{"formula": "reaction RhCl(PF3)2(g) + e⁻ → Rh(PF3)2⁺(g) + Cl(g) + 2e⁻", "xc": "B2GP-PLYP-D3(BJ)//ωB97X-D3(BJ)", "remark": "not checked against measurements", "thermochemical reaction threshold ΔE(0 K) [eV]": 11.26}
{"formula": "amorphous In-Zn oxide (In:Zn = 1:2)", "case": "O atom (bonded to 2 In and 2 Zn; 2.87 Å from the defect) at interstitial H (charge -1; as H on metal; nearest metals Zn at 1.6 Å, Zn at 1.8 Å, Zn at 2.3 Å, Zn at 3.1 Å and In at 3.3 Å)", "xc": "LAK on r2SCAN geometries", "remark": "such values missed their lab check; a learned potential made the glass; usually not the lowest form at this charge; includes a lasting rearrangement of the glass", "¹⁷O NMR quadrupolar coupling parameter C_Q [MHz]": 3.66}
{"formula": "TiN(111) with 1 ML NH on the next N sites and adsorbed CH2", "case": "molecular adsorption, coverage 1.08 nm⁻²", "xc": "RPBE", "remark": "not checked against measurements; an idealized termination; at best metastable, as a reacted form is lower in r2SCAN+rVV10", "adsorption energy, defined as E(adsorbate/surface) − E(surface) − E(free adsorbate) [eV]": -2.04}
{"formula": "copper (Cu)", "sg": "Fm-3m, #225", "case": "substitutional Cl-Cl pair on Cu sites, 108-site supercell, pair separation 4.85 Å, lattice-site separation 4.37 Å, 2 common host neighbors", "xc": "DFT-r2SCAN", "change in total relaxation volume on association of the two defects [Å3]": 0.2, "maximum host-atom displacement [Å]": 0.11, "q_Bader(Cl) [e]": -0.60, "shortest chlorine-copper distance [Å]": 2.44, "displacement of Cl from the ideal lattice site [Å]": 0.27}
{"formula": "Mo(110) with a (2×1) overlayer of 0.5 ML O in threefold hollow sites", "case": "reaction BuSH → SBu* + H* (by S-H scission, with the H going to the surface's O; BuSH = butanethiol), surface cell area 1.12 nm²", "xc": "rev-vdW-DF2//r2SCAN+rVV10", "remark": "r2SCAN+rVV10 missed its lab check on barriers", "Ea from the adsorbed state [eV]": 0.28, "transition-state energy referenced to the reactants at infinite separation [eV]": -1.01}
{"formula": "amorphous In-Ga-Zn-O (In:Ga:Zn = 1:2:1)", "case": "Ga atom (bonded to 4 O; 3.79 Å from the defect) at an O vacancy holding one H (charge -1; as H on metal; the missing O was bonded to 3 Ga; nearest metals Ga at 1.4 Å, Zn at 2.0 Å, Ga at 2.3 Å, Zn at 3.0 Å and Ga at 3.2 Å)", "xc": "HSE06 on r2SCAN geometries", "remark": "such values missed their lab check; a learned potential made the glass; metals trap two of the electrons, and in HSE06 such forms are almost never as stable as charge +1; the sign means little, as η is near 1", "⁷¹Ga QCC (C_Q) [MHz]": -10.7}
{"formula": "Sn3ZnZr5", "sg": "P6_3/mcm, #193", "case": "relaxed using the r2SCAN functional", "xc": "LAK", "average Fermi velocity [×10⁵ m/s]": 3.39}
{"formula": "adsorbed SiHOC(CH3)(CHC(CH3)(O)) on PtSi(011) (Si termination, lattice parameters b < a < c)", "xc": "rev-vdW-DF2", "sum of net atomic Bader charges over the adsorbate [e]": -0.78, "work function change upon adsorption at one adsorbate per 1.58 nm² [eV]": -0.30, "top harmonic vibrational frequency of the adsorbed species [cm^-1]": 3059}
{"formula": "model 2 of the SiO2/Si(001) interface", "case": "Si dangling bond (backed by three Si, a centre of the Pb family) near the interface, 1.1 Å into the Si from interface 1, total charge 0, reaction: Si-H → H in one of that atom's back bonds", "xc": "RPBE + transition-state theory with a kT/h prefactor", "remark": "one path at one site in one model; the same calculation in HSE06 missed its lab check", "base-10 logarithm of the zero-point-corrected forward rate in s⁻¹ at 125 °C": -6.5, "base-10 logarithm of the zero-point-corrected forward rate in s⁻¹ at 400 °C": 1.7}
{"formula": "the gas-phase dissociation Mo(CO)3(PMe3) → Mo(CO)2(PMe3) + CO", "xc": "PBE0-D3(BJ)//ωB97X-D3(BJ)", "remark": "not checked against measurements", "BDE at 0 K [eV]": 2.04}
{"formula": "perovskite SrTiO3 with 1 Ti replaced by Hf in a supercell of 4 formula units", "case": "epitaxial (111) film, misfit strain +2%, P1 symmetry, a ≤ b ≤ c in pseudocubic notation", "xc": "DFT (LDA)", "remark": "not checked against measurements; for one orientation of the dopants", "a [Å]": 3.926, "unit cell parameter b [Å]": 3.929, "unit cell parameter c [Å]": 3.955, "formula-unit volume [Å3]": 60.98, "⟨B–X–B⟩ angle (B = octahedral cation, X = bridging anion) [degrees]": 165.4, "max(abs(α − 90°), abs(β − 90°), abs(γ − 90°)) [degrees]": 1.6}
{"formula": "α-quartz silica", "sg": "P3_221, #154", "case": "substitutional As impurity at the O site (AsO), N↑ − N↓ equivalent to 1 μB at q = 0 and 0 μB at q = -1", "xc": "DD-r2SCAN", "remark": "a lower state was found; such barriers missed their lab check, and real ones can be far lower", "classical thermal barrier for electron capture from the 1D configuration-coordinate model, starting charge state 0 [eV]": 1.87, "electron capture barrier from Marcus theory (initial charge state 0) [eV]": 1.76}
{"formula": "rutile-structured TiO2", "case": "50% of the full epitaxial strain for a MoO2 substrate applied to a (001) film, I-4 symmetry, ideal rutile axes ordered a ≤ b", "xc": "DFT (LDA)", "remark": "not checked against measurements", "a [Å]": 4.683, "unit cell parameter b [Å]": 4.683, "unit cell parameter c [Å]": 2.875, "formula-unit volume [Å3]": 31.53}
{"formula": "polar o-phase of ZrO2 (Pca2₁)", "case": "εxx = εyy = -2% referred to the polar phase's (001) plane, this phase's own lowest-energy orientation", "xc": "DFT-PBEsol", "remark": "not checked against measurements", "minimum pseudocubic lattice parameter [Å]": 4.950, "middle pseudocubic lattice parameter [Å]": 5.152, "largest pseudocubic lattice parameter [Å]": 5.274}
{"formula": "polar orthorhombic (Pca21) Hf0.5Zr0.5O2 with Ba on 3.12% of the cation sites and compensating vacancies on 1.56% of the O sites", "case": "(001) film, εxx = εyy = -2%, single SQS cell (Zr16Hf15BaO63)", "xc": "r2SCAN+rVV10", "Q_Bader(Ba), mean [e]": 1.52, "Q_Bader(Hf), mean [e]": 2.72, "Q_Bader(Zr), mean [e]": 2.68, "Q_Bader(O), mean [e]": -1.35}
{"formula": "reaction ZrI2* + H* → ZrI* + HI* on Si-terminated ZrSi2(021) (axes c < a < b)", "xc": "r2SCAN+rVV10//rev-vdW-DF2", "remark": "this method puts whole depositions too far uphill", "surface reaction energy ΔE, each adsorbate in its own cell [eV]": 2.17}
{"formula": "polar orthorhombic (Pca21) HfO2 with Mg on 3.12% of the cation sites and compensating vacancies on 1.56% of the O sites", "case": "Hf31MgO63 SQS supercell, one configuration, matched to the polar phase's (001) plane at -3% biaxial strain, own lowest-energy orientation", "xc": "DFT (LDA)", "remark": "not checked against measurements", "energy relative to the polar orthorhombic Pca2_1 film [meV per formula unit]": -63.4}
{"formula": "hydroxylated monoclinic HfO2(-111), with 2.3 terminal OH and 2.3 bridging OH per nm²", "case": "Hf atom (in H2HfO2; bonded to 2 O, and to 2 O of the surface) of the adsorbed product of the step O-H* + O-Hf(OH)3* → (O)2Hf(OH)2* + H2O (earlier: HfCl4 binds at O-H and loses Cl as HCl, then H2O replaces the grafted group's Cl with OH, releasing HCl (three times)), coverage 0.76 per nm²", "xc": "r2SCAN ΔSCF on r2SCAN+rVV10 geometries", "remark": "not checked against measurements; the product may have lower forms; less sure for a transition metal in a compound", "Hf 4f7/2 BE shift from Hf with 4 bonded Cl neighbors in HfCl4 vapor [eV]": -2.65, "initial-state component of the Hf 4f7/2 binding energy shift with respect to Hf coordinated by 4 Cl atoms in gaseous HfCl4 [eV]": -1.90, "final-state component ΔE_final of the Hf 4f7/2 shift from Hf bonded to 4 Cl in HfCl4 gas [eV]": -0.75}
{"formula": "gas-phase ion-pair formation e⁻ + Pd(hfac) → Pd⁺ + hfac⁻ + e⁻", "case": "hfac: hexafluoroacetylacetonato", "xc": "B2GP-PLYP-D3(BJ)//ωB97X-D3(BJ)", "remark": "not checked against measurements", "thermochemical reaction threshold ΔE(0 K) [eV]": 7.24}
{"formula": "gaseous BCl2(OiPr)⁺", "case": "doublet, cation of: dichloro(isopropoxy)borane", "xc": "ωB97X-D3(BJ)", "center-to-ligand d_min(B–Cl) [Å]": 1.703, "longest B–Cl distance from the central atom to a ligand [Å]": 1.725, "B-O internuclear distance [Å]": 1.432, "bond angle ∠(Cl–B–Cl) [degrees]": 125, "smallest ∠(Cl–B–O) [degrees]": 115, "largest ∠Cl–B–O [degrees]": 120}
{"formula": "silicon (001) (clean, 2x1 reconstruction)", "case": "band of the antisymmetric Ge-H stretch of GeH3 bonded to Ge (2 modes per cell) at the reacting site after the step GeH4(g) → GeH3* + H* (at neighbouring atoms of two dimers in one row (bare Ge and bare Ge)), 2.4 nm² surface cell", "xc": "r2SCAN+rVV10", "remark": "not checked against measurements; this method's intensities are noisy on Si and Ge, and weak ones by twofold or more; the product may have lower forms", "integrated IR absorption intensity per cell, polarised along the surface normal [km/mol]": 10}
{"formula": "zinc-blende aluminum arsenide", "sg": "F-43m, #216", "case": "substitutional Co impurity at the Al site (CoAl), most stable geometry for each charge state", "xc": "DFT-r2SCAN", "remark": "not checked against measurements", "relaxation volume ΔV_rel of the -1 charge state, Fermi energy at the valence band edge [Å3]": -2.4, "Ω_rel for q = -1 with EF at the conduction-band minimum [Å3]": 0.7, "biaxial strain coefficient of the formation energy ((001) plane, tensile strain positive) in charge state -1, Fermi energy at the valence-band maximum [meV/%]": 12, "dE_f/dε (uniaxial stress ∥ [110], tensile ε > 0, q = -1, EF = E_VBM) [meV/%]": 6}
{"formula": "wurtzite gallium nitride", "sg": "P6_3mc, #186", "case": "substitutional Hg impurity at the Ga site (HgGa), N↑ − N↓ equivalent to 2 μB at q = +1 and 1 μB at q = 0", "xc": "DFT-r2SCAN", "remark": "one charge would lose its carrier to a band; the carrier changes its orbital on the way; from an extrapolated curve; such barriers missed their lab check, and real ones can be far lower", "activation barrier for capture of a hole at charge 0, Marcus model [eV]": 0.07}
{"formula": "gas-phase reaction GaMe3(SMe2) → GaMe3 + Me2S", "xc": "r2SCAN-D4//PBE0-D3(BJ)", "remark": "this method missed its lab check", "bond dissociation enthalpy, ΔH_298 [kJ/mol]": 58.7}
{"formula": "scandium trialuminide (Al3Sc)", "sg": "Pm-3m, #221", "case": "Si substituting for Al at the (111) coherent twin boundary, mirror-type twin boundary", "xc": "r2SCAN (VASP)", "remark": "not checked against measurements", "E_seg at the site nearest the fault plane, negative for binding [eV]": -0.164, "change in the fault energy per 1% of sites (of the Al sites, estimated for a dilute random solution) [mJ/m²]": -1.4}
{"formula": "4H-SiC", "sg": "P63mc", "case": "Cl on C's site next to interstitial F, in its lowest form at each charge", "xc": "DFT-HSE06", "remark": "not checked against measurements", "ε(0/+1) − Ev [eV]": 2.46, "dε(+1/0)/dP, referenced to the VBM [meV/GPa]": 5, "d(EC − ET)/dp, +1/0 level [meV/GPa]": -2}
{"formula": "gas-phase reaction CH3NHCN → CH2NCN + H2", "xc": "PBE0-D3(BJ)", "remark": "the same calculation in ωB97M-V missed its lab check on main-group barriers", "activation enthalpy ΔH‡ at 298 K, one step [kJ/mol]": 382.5, "entropy change on activation at 298 K and 1 bar, one step [J/(mol K)]": -7}
{"formula": "gold (Au)", "sg": "Fm-3m, #225", "case": "Cu_Au at the (111) intrinsic stacking fault", "xc": "r2SCAN (VASP)", "defect relaxation volume away from the fault, in the bulk-like region [Å3]": -4.8}
{"formula": "C-type yttrium oxide", "case": "substitutional P impurity at the O site (PO)", "xc": "DD-RSH-CAM", "remark": "an unsure finite-size correction; the host's gap may be too wide; this method missed its lab check", "ε(+1/+5) − Ev [eV]": 3.65, "Ec − ε(+1/+5) [eV]": 3.43}
{"formula": "Ge2Ir3La", "sg": "P6/mmm, #191", "case": "relaxed using the r2SCAN functional", "xc": "r2SCAN + Boltzmann transport with a constant mean free path", "remark": "this method missed its lab check; so anisotropic that a polycrystal's value can lie far from the mean", "weak-field ordinary Hall coefficient at 295 K with the magnetic field along the a axis [×10⁻¹⁰ m³/C]": 2.61, "ordinary weak-field Hall coefficient at 295 K with the field along the c axis (negative for electron-like carriers) [×10⁻¹⁰ m³/C]": -12.0, "ordinary Hall coefficient R0 in the weak-field limit at 295 K, averaged over directions (negative for electron-like carriers) [×10⁻¹⁰ m³/C]": -2.25}
{"formula": "ZrO2 in the tetragonal P42/nmc structure with La replacing 12.5% of the cations, charge-balanced by vacancies on 3.12% of the O sites", "case": "Zr28La4O62 SQS supercell, one configuration, matched to the polar phase's (001) plane at -2% biaxial strain, own lowest-energy orientation", "xc": "DFT-PBEsol", "remark": "not checked against measurements; the tetragonal cell is distorted, and is tetragonal only on average", "minimum pseudocubic lattice parameter [Å]": 5.025, "middle pseudocubic lattice parameter [Å]": 5.152, "largest pseudocubic lattice parameter [Å]": 5.237}
{"formula": "Ge(111), with one H on each top Ge atom", "case": "etch step (*Ge)3GeH + HF(g) + NH3(g) → (*Ge)3GeF + H2(g) + NH3(g) (HF replacing H, with NH3 as the proton's relay), 1.25 nm² cell", "xc": "r2SCAN+rVV10", "transition-state shift in the cell's outward dipole moment, referenced to the surface before the step [e Å]": 0.62, "Hirshfeld charge on the reacting Ge atom at the transition state [e]": 0.16, "Hirshfeld charge on the reacting F atom at the transition state [e]": -0.26, "Hirshfeld charge on the reacting N atom at the transition state [e]": -0.11, "Δμ per cell along the outward normal (final minus initial surface, any gaseous product removed) [e Å]": -0.22}